Computed values

Ca8Ta16O31 (Cm) by DFT-r2SCAN -> ρ 8.83 g cm⁻³, energy relative to the most stable decomposition products 62 meV atom⁻¹, cohesive energy (E_coh) 7.04 eV atom⁻¹
BaPd2Si2 (I4/mmm), (001) surface, another cut by DFT-r2SCAN -> surface energy 0.90 J m-2
CaCdHf₂O₆ (010) (#26) by the study of adsorption in HSE06+D4 (starting from r2SCAN's structures) -> HSE06+D4 adsorption energy of fluorine 0.69 eV
ordered PdIn₀.₅Ga₀.₅ (#123) by DFT-r2SCAN -> bulk modulus B_0 138 GPa
Ca₇Mg₂Sb₂Te₆ (#164), neutral point defect Vac_Te, Te-rich by r2SCAN+rVV10 -> formation energy E_f 4.76 eV
Au₄CuK (#65) by DFT-r2SCAN -> V/N 20.2 Å^3/atom
Sc2Rh3Al9 (C2/c), (310) surface by DFT-r2SCAN -> surface energy 1.99 J m-2
ordered Ba₀.₅Sr₀.₅Be₂N₂ (#127) by r2SCAN+rVV10 -> E_form -1.23 eV atom⁻¹